First-principles data

rev-vdW-DF2//r2SCAN+rVV10 gives the reaction Ga* + F* + HNMe2(g) → Ga(NMe2)* + HF(g) at the added Ga atom (originally bonded to 6 F) on GaF₃ (011̄2) with one GaF₃ unit added (cell area 2.01 nm²) (remark: not checked against measurements; a state may be metastable) a reaction energy of the ligand's uptake of -0.44 eV.
HSE06-D3(BJ)//r2SCAN+rVV10 predicts that the reaction Al* + F* + HI(g) → AlI* + HF(g) at a top Al atom (originally bonded to 6 F) on α-AlF₃(011̄2), six-coordinated site (cell area 1.92 nm²) (remark: not checked against measurements) has a reaction energy of the ligand's uptake of 0.31 eV.
RPBE//r2SCAN+rVV10 predicts that the reaction Y* + F* + CH3OH(g) → Y(OCH3)* + HF(g) at a top Y atom (originally bonded to 3 O and 3 F) on fluorine-terminated bixbyite-type Y₂O₃(111) with a F surface density of 3.1 nm⁻² (cell area 1.94 nm²) (remark: not checked against measurements) has a reaction energy of the ligand's uptake of 0.74 eV.
RPBE//r2SCAN+rVV10 predicts that the reaction Hf(Me2amd)* + H(Me2amd)(g) → Hf(Me2amd)2* + H* (on O) (Me2amd = N,N'-dimethylacetamidinate) at a top Hf atom (originally bonded to 6 O) on m-HfO₂(1̄11), clean surface (cell area 1.31 nm²) (remark: not checked against measurements; a state may be metastable) has a reaction energy of the ligand's uptake of 1.10 eV.
r2SCAN+rVV10 predicts that the reaction Zr(OCH3)3* + F* + CH3OH(g) → Zr(OCH3)4* + HF(g) at a top Zr atom (originally bonded to 6 F) on β-ZrF4(-111) (1.80 nm² cell) (remark: not checked against measurements; a state may be metastable) has a reaction energy of the ligand's uptake of 0.44 eV.
RPBE//r2SCAN+rVV10 predicts that the reaction Al(acac)* + F* + Sn(acac)2(g) → Al(acac)2* + SnF(acac)(g) at a top Al atom (originally bonded to 3 F and 3 O) on fluorinated α-Al2O3(0001), with 10.2 F per nm² (in a rebuilt form of the surface, 1.37 nm² cell) (remark: not checked against measurements; crowded by its periodic images; the surface has many rebuilt forms, and lower ones may exist) has a reaction energy of the ligand's uptake of 0.28 eV.
rev-vdW-DF2//r2SCAN+rVV10 gives the reaction Ti* + NH3(g) → Ti(NH3)* at a top Ti atom (originally bonded to 4 O and 2 F) on (101) facet of anatase TiO₂, fluorinated with 10.3 F per nm² (cell area 1.16 nm²) (remark: not checked against measurements) a reaction energy of the ligand's uptake of -0.66 eV.
r2SCAN+rVV10 predicts that the reaction Hf* + F* + SiCl4(g) → HfCl* + SiFCl3(g) at a top Hf atom (originally bonded to 6 F) on (1̄11) HfF₄ surface (cell area 1.78 nm²) (remark: not checked against measurements) has a reaction energy of the ligand's uptake of -0.32 eV.